r2SCAN+rVV10 with HSE06 band edges predicts that Re substituting for Zn in ZnTe (F4̄3m, No. 216) (remark: spin-orbit coupling matters here, and is left out; less sure for a partly filled d or f shell; a charge may not be stable) has a (2+/1+) defect level above the top of the valence band of 0.10 eV, a (2+/1+) defect level below the bottom of the conduction band of 2.22 eV, an acceptor ionization energy (0/1−) of 1.85 eV, a (0/1−) defect level below the bottom of the conduction band of 0.48 eV, a (1−/2−) defect level above the top of the valence band of 1.97 eV and a (1−/2−) defect level below the bottom of the conduction band of 0.35 eV.
transition-state theory on r2SCAN+rVV10 gives the reaction Al(CH3)3(g) → Al(CH3)2* + CH3* (dissociative adsorption; Al(CH3)2 goes to the As atom and CH3 to the Ga atom) at the two atoms of one dimer (bare Ga and bare As) on α phase of the clean GaAs(001)-c(4×4) surface (middle dimer in its block, cell area 1.28 nm²) (remark: this method missed its lab check on barriers) a common logarithm of the barrier-crossing frequency per free site, in s⁻¹, from the gas at 1 Torr and 550 °C of 4.6 and a common logarithm of the barrier-crossing frequency per free site, in s⁻¹, from the gas at 1 Torr and 700 °C of 3.9.
a mean-field microkinetic model on rev-vdW-DF2 (worse than guessing on published processes) gives thermal ALD of ruthenium on the (0001) surface of ruthenium by sequential exposure to (η4-buta-1,3-diene)(η6-ethylbenzene)ruthenium(0) and N₂H₄ (doses: 10 Pa for 2 s then 100 Pa for 10 s, with 5 s purges, PhEt: ethylbenzene) (remark: this model missed its lab check; the precursor already loosens a ligand as it lands; the model has no sink for the precursor's carbon, so any that stays limits growth; no growth of Ru, with solid C favoured; that may be false, as this functional puts deposition too far uphill) a net Ru deposition per ALD cycle at 100 °C of 0.00 atoms/nm² and a net Ru deposition per ALD cycle at 200 °C of 0.00 atoms/nm².
rev-vdW-DF2//r2SCAN+rVV10 predicts that the reaction Ru(CO)3(tmm·H)* + H2 → RuH(CO)3(tmm·H)* + H* (with that H on an atom that held the fragment) on amorphous SiO₂ surface with 4.1 OH groups per nm² after Ru(tmm)(CO)₃ reacts with O-H* to form O-Ru(CO)₃(tmm·H)* (supercell area of 1.45 nm²) (remark: not checked against measurements; a product has no bond to the surface, and might desorb; one patch of a glass that a learned potential made; other bonds change too; the slab has a lower form) has an adsorbed-product state energy with respect to the isolated reactants of -0.34 eV.
ωB97X-D3(BJ) predicts that gaseous LaH3⁺ (doublet, rearranged, cation of: lanthanum trihydride) has a distance between the closest pair of lanthanum and hydrogen atoms of 2.042 angstrom.
optB88-vdW//rev-vdW-DF2 gives Al-terminated Al₃Ta(110) with an adlayer of Cl atoms (A = 1.4 nm²) (remark: not checked against measurements; the surface itself rearranges; at best metastable in rev-vdW-DF2; lies above a mixture of thinner and denser layers in rev-vdW-DF2; may be far too high, as forms that rebuild the surface were set aside) an E_form per adsorbate (mean, 10.8 nm⁻², Cl₂(g) reference) of -1.99 eV and an E_form per adsorbate (mean, 11.5 nm⁻², Cl₂(g) reference) of -1.91 eV.
r2SCAN + Boltzmann transport with a constant relaxation time gives La3In4Ge (I4/mcm) (r2SCAN structure) (remark: this method missed its lab check on Hall coefficients for a constant mean free path; the mean Hall coefficient's sign depends on the scattering that is assumed) a low-field ordinary Hall constant at 295 K for a field applied along the a direction (positive if hole-like) of -7.24 ×10⁻¹⁰ m³/C, an ordinary weak-field Hall coefficient at 295 K with the field along the c axis (negative for electron-like carriers) of 13.3 ×10⁻¹⁰ m³/C and an ordinary ⟨RH⟩ (295 K, B → 0, orientation average) of -0.386 ×10⁻¹⁰ m³/C.
PBEsol ΔSCF on r2SCAN+rVV10 geometries gives an N atom (in C8H25N4Zr; bonded to 2 C and Zr, and to Ga of the surface) of reacted Zr(NMe2)4 (turned into C8H25N4Zr (with H from the slab, on Ga and O)) on OH-terminated amorphous InGaZnO₄ (6.9 OH nm⁻²) (surface coverage 0.86 nm⁻²) (remark: its lab check passed, but had no case like this; one small patch, and a learned potential made the glass; the surface is metastable, as it has a lower form; other products may be lower) a N 1s core-electron binding energy (CEBE) from the adsorbate-free substrate's vacuum level on a scale anchored to one measured line of 403.40 eV.
ωB97M-V//ωB97X-D3(BJ) predicts that the gas-phase abstraction Rh(cod)Cp + H → Rh(cyclo[CH2CH2CHCHCH2CHCHCH])Cp + H2 (cod: 1,5-cyclooctadiene) (remark: this method missed its lab check on transition metals' reaction enthalpies) has a 298 K reaction enthalpy of -60.0 kJ mol⁻¹, a ΔG_rxn (100 °C, 1 bar) of -70.2 kJ mol⁻¹, a ΔG_rxn (200 °C, 1 bar) of -73.2 kJ mol⁻¹, a ΔG_rxn (300 °C, 1 bar) of -76.4 kJ mol⁻¹ and a ΔG_rxn (400 °C, 1 bar) of -79.6 kJ mol⁻¹.
r2SCAN+rVV10 gives a short-circuited SrNbO₃/PbZr₀.₅Ti₀.₅O₃/SrNbO₃ (001) capacitor with a tetragonal P4mm film and NbO₂-terminated electrodes (17 cation planes thick, ending in PbO, ordered alloy, cubic perovskite SrNbO3 strained to fit the film, abrupt single-domain model, at the interface that the polarization points toward) (remark: not checked against measurements) an areal density of contacts between oxygen in the film and niobium in the electrode of 6.3 per nm², a d_min(O_film–Nb_electrode) of 2.06 angstrom, a mean contact distance between the film's oxygen and the electrode's niobium atoms of 2.09 angstrom, an areal density of contacts between lead in the film and niobium in the electrode of 25.2 per nm², a d_min(Pb_film–Nb_electrode) of 3.48 angstrom and a mean contact distance between the film's lead and the electrode's niobium atoms of 3.50 angstrom.
r2SCAN+rVV10 predicts that an unsupported 6-cation-layer HfO₂ (101) slab cleaved from the tetragonal P42/nmc phase (bare slab with 2 Lu replacing surface-layer Hf and 1 oxygen vacancy per 45 Å² in-plane cell, indices in the 3.6 × 3.6 × 5.2 Å basis) (remark: not checked against measurements; the doped film is only metastable) has an effective coordination number averaged over Lu sites of 6.1, an average bond length around lutetium of 2.279 angstrom, an average atoms-in-molecules (AIM) charge on lutetium of 2.16 e, a shortest Lu–Lu distance of 3.43 angstrom, a min. V_O–Lu spacing of 4.07 angstrom and a change in bond vectors far from the dopant atoms (mean) of 0.02 angstrom.
HSE06 predicts that V_O–N complex near the a-HfO₂/a-In₃GaZn₂O₈ interface (0.0 Å into the a-HfO₂ from interface 2) (remark: one site in one model; this method missed its lab check) has a Fermi-contact term A_iso for N-14, atom of highest spin density, q = 0 of 24.6 MHz.
r2SCAN+rVV10 on rescaled r2SCAN geometries predicts that C at a vacancy trap on the N sublattice of ZrN (Fm3̄m, No. 225) (remark: not checked against measurements) has a base-10 logarithm of the number of vacancies per host atom needed to bind half of the carbon atoms at 100 °C of -81.8, a base-10 logarithm of the number of vacancies per host atom needed to bind half of the carbon atoms at 400 °C of -45.1 and a base-10 logarithm of the number of vacancies per host atom needed to bind half of the carbon atoms at 800 °C of -28.0.
HSE06 on r2SCAN geometries gives a Ga atom (bonded to 4 O; 2.77 Å from the defect) at an O vacancy holding one H (charge +1; as H on metal; the missing O was bonded to 2 Ga and 1 Zn; nearest metals Ga at 1.8 Å, Zn at 2.2 Å, Ga at 2.8 Å, Ga at 3.1 Å and Ga at 3.3 Å) in a-GaZnO (Ga:Zn = 2:1) (remark: such values missed their lab check; a learned potential made the glass) a ⁷¹Ga quadrupolar coupling constant C_Q of 28.2 MHz.
GGA-PBEsol predicts that Ni (Fm3̄m, No. 225) (fully relaxed (001)[100] shear deformation) has a frequency of the softest non-translational phonon mode in a small supercell under 10.5% shear strain (negative values denote imaginary modes) of 2.30 THz.
RPBE + defect scattering theory gives hydrogen displaced off-center from the aluminum lattice site in Al₃Sc (Pm3̄m, No. 221) (remark: not checked against measurements) a Δρ0/c in the dilute limit of 9.70 μΩ cm per at.%.
HSE06 on r2SCAN geometries gives an O atom (neighbours In at 2.17 Å (which has 6 O), In at 2.20 Å (3 O), In at 2.23 Å (6 O), In at 2.34 Å (6 O); 3.5 Å from the defect) at an O vacancy (charge 0; the missing O was bonded to 3 In; nearest metals In at 1.7 Å, In at 1.8 Å, In at 2.8 Å, In at 3.3 Å and In at 3.7 Å) in a-InZnO (In:Zn = 2:1) (remark: such values missed their lab check; a learned potential made the glass) a ¹⁷O quadrupolar coupling constant C_Q of -2.76 MHz and an asymmetry parameter of the nuclear quadrupole interaction of 0.74.
rev-vdW-DF2 predicts that the conversion of surface-bound N(CH₃)₂ and N₂H₄ into surface-bound HN(CH₃)₂ and NH₂NH on Mo(321) (remark: a much lower path may exist) has a N-H bond length in the transition state (breaking bond) of 1.20 angstrom, a forming N-H bond distance at the TS of 1.46 angstrom, an imaginary frequency of the transition state (magnitude, rigid slab) of 702 cm-1, a net Bader charge of the adsorbate at the transition state of -0.57 e and a ZPE correction to the forward barrier of -0.14 eV.
RPBE on rescaled rev-vdW-DF2 geometries predicts that Mo_Ti in Al₃Ti(110) (Al-terminated, site depth 4.0 Å) (remark: the same calculation in rev-vdW-DF2 missed its lab check on pure metals) has a Mo-for-Ti substitution energy vs. solid molybdenum and titanium of 0.13 eV.
LAK ΔSCF on r2SCAN geometries predicts that the metal atom (of those within 4 Å) whose 1s level changes most at an O vacancy (charge +2) in a-InZnO (In:Zn = 1:2) (remark: not checked against measurements; a learned potential made the glass; some sites aren't minima in HSE06; some sites include a lasting rearrangement of the glass) has a 1σ spread of the In 3d core-level binding-energy shift over 4 sites where that atom is In of 0.17 eV.
transition-state theory on RPBE//r2SCAN+rVV10 predicts that the reaction Si2H6(g) → Si2H5* + H* (dissociative adsorption) at the two atoms of the upper terrace's last dimer (bare Si and bare Si) on otherwise H-covered Si(001)-2×1 with rebonded SB steps (4.73 nm² cell) (remark: r2SCAN+rVV10 missed its lab check on barriers; a bare dimer is flat rather than buckled in some state) has a common logarithm of the barrier-crossing frequency per free site, in s⁻¹, from the gas at 1 Torr and 400 °C of -0.8, a common logarithm of the barrier-crossing frequency per free site, in s⁻¹, from the gas at 1 Torr and 600 °C of -0.2, a common logarithm of the barrier-crossing frequency per free site, in s⁻¹, from the gas at 1 Torr and 800 °C of 0.2 and a common logarithm of the barrier-crossing frequency per free site, in s⁻¹, from the gas at 1 Torr and 1000 °C of 0.5.
ωB97M-V/SMD//B3LYP-D4 predicts that the Ge-Ge bond oxidation by aqueous Cl₂ in wet etching of germanium (modeled as a GeH₂(GeH₃)-GeH₃ cluster) (3 extra explicit waters, c(etchant) = 1 mol/L, oxidation in one step) (remark: this method missed its lab check) has a ΔGRC relative to isolated reactants (T = 25 °C) of 29.4 kJ mol⁻¹, a Gibbs energy of the transition state relative to the separated reactants (2 Ge-Cl bonds form, Ge-Ge breaks and Cl-Cl breaks, 25 °C) of 103.6 kJ/mol and a product-complex free energy at 25 °C, referenced to the free reactants of -268.9 kJ mol⁻¹.
r2SCAN+rVV10 predicts that a freestanding (111)-oriented HfO₂ thin film 6 cation layers thick, cut from the ferroelectric orthorhombic Pca2_1 phase (polar axis ∥ c, adsorbate-free) (remark: not checked against measurements) has a distance between cation planes 1 and 2, counting from the positively polarised side of 2.944 angstrom, a distance between cation planes 2 and 3, counting from the positively polarised side of 2.958 angstrom, a distance between cation planes 3 and 4, counting from the positively polarised side of 2.959 angstrom, a distance between cation planes 4 and 5, counting from the positively polarised side of 2.957 angstrom and a distance between cation planes 5 and 6, counting from the positively polarised side of 2.943 angstrom.
harmonic transition-state theory on rev-vdW-DF2 predicts that SiClF₃(ads) → SiClF₂(ads) + F(ads) on Si-terminated Mo₃Si(110) (remark: this method missed its lab check on barriers) has a log₁₀ of the forward rate constant kf (s⁻¹) at 200 °C of 5.4, a log₁₀ of the forward rate constant kf (s⁻¹) at 300 °C of 6.5, a log₁₀ of the forward rate constant kf (s⁻¹) at 400 °C of 7.3, a log10 of the reverse rate coefficient in s⁻¹ per surface site at 300 °C, for unit coverages of the reacting species of 0.4 and a reactive sticking coefficient at 300 °C (log10) of -7.1.